monoclinic Pd8CrMo2 in No. 12 by r2SCAN -> slope of ln(magnetic moment) vs. ln(volume) 0.79, bulk modulus B 192 GPa
tetragonal AlNi12Cr3 in No. 123 by r2SCAN -> slope of ln(magnetic moment) vs. ln(volume) 2.10, bulk modulus B 195 GPa
Ti3NiBi in P21/m by r2SCAN -> slope of ln(magnetic moment) vs. ln(volume) 3.56, bulk modulus B 103 GPa
tetragonal Rh2CrMg in No. 123 by r2SCAN -> slope of ln(magnetic moment) vs. ln(volume) 0.80, bulk modulus B 154 GPa
cubic Zr4MnS8 in No. 216 by r2SCAN -> slope of ln(magnetic moment) vs. ln(volume) 0.59, bulk modulus B 59.5 GPa
tetragonal Au3NbTi4 in No. 123 by r2SCAN -> slope of ln(magnetic moment) vs. ln(volume) 0.95, bulk modulus B 141 GPa
cubic Zn4MoV in No. 216 by r2SCAN -> slope of ln(magnetic moment) vs. ln(volume) 2.97, bulk modulus B 128 GPa
Zr6CrTe2 in P-62m by r2SCAN -> slope of ln(magnetic moment) vs. ln(volume) 1.87, bulk modulus B 105 GPa
tetragonal AgMnLaGe2 in No. 119 by r2SCAN -> slope of ln(magnetic moment) vs. ln(volume) 0.31, bulk modulus B 85.8 GPa
monoclinic InSc6S3 in No. 11 by r2SCAN -> slope of ln(magnetic moment) vs. ln(volume) 0.85, bulk modulus B 76.1 GPa
tetragonal Ga2V6N in No. 139 by r2SCAN -> slope of ln(magnetic moment) vs. ln(volume) 4.44, bulk modulus B 176 GPa
orthorhombic In5MgBa6 in No. 65 by r2SCAN -> slope of ln(magnetic moment) vs. ln(volume) 3.04, bulk modulus B 22.4 GPa
Ir3Cu2 in R-3m by r2SCAN -> slope of ln(magnetic moment) vs. ln(volume) 3.68, bulk modulus B 274 GPa
rhombohedral Al2Zn7Hf3 in No. 166 by r2SCAN -> slope of ln(magnetic moment) vs. ln(volume) 5.00, bulk modulus B 118 GPa
tetragonal SnPdRhLaSb in No. 129 by r2SCAN -> slope of ln(magnetic moment) vs. ln(volume) 2.66, bulk modulus B 107 GPa
cubic RuFe4Nb in No. 216 by r2SCAN -> slope of ln(magnetic moment) vs. ln(volume) 1.02, bulk modulus B 187 GPa
monoclinic Ta3GdO9 in No. 11 by r2SCAN -> slope of ln(magnetic moment) vs. ln(volume) 0.02, bulk modulus B 147 GPa
tetragonal Ni12Mn3Si in No. 123 by r2SCAN -> slope of ln(magnetic moment) vs. ln(volume) 0.65, bulk modulus B 197 GPa
tetragonal ZnPt5V4 in No. 123 by r2SCAN -> slope of ln(magnetic moment) vs. ln(volume) 4.24, bulk modulus B 210 GPa
rhombohedral Al2Co15Pr2 in No. 166 by r2SCAN (remark: 4f moments left out) -> slope of ln(magnetic moment) vs. ln(volume) 0.74, bulk modulus B 145 GPa
triclinic Mn2Fe3SnP6O24 in No. 1 by r²SCAN+U -> slope of ln(magnetic moment) vs. ln(volume) 0.17, bulk modulus B 128 GPa
monoclinic Cu2BaF7 in No. 15 by r2SCAN -> slope of ln(magnetic moment) vs. ln(volume) 0.00, bulk modulus B 72.3 GPa
tetragonal InPd9Mn2 in No. 123 by r2SCAN -> slope of ln(magnetic moment) vs. ln(volume) 0.24, bulk modulus B 162 GPa
tetragonal Pt2TiMg in No. 123 by r2SCAN -> slope of ln(magnetic moment) vs. ln(volume) -0.01, bulk modulus B 161 GPa